Simulation summary

| Formula | Space group | Functional | Remark | ΔE_f [eV atom⁻¹] |
|---|---|---|---|---|
| CdMgZn2O4 | Amm2 | PBEsol | - | -1.6 |
| AlGa7As4Sb4 | P3m1 | PBEsol | - | -0.2 |
| AlVC2 | P3m1 | MACE-MPA-0 (machine-learned potential) | - | 0.1 |
| Zn4TeS2Se | Pm | r2SCAN | doubtful: it includes the strain energy of another functional's geometry | -0.8 |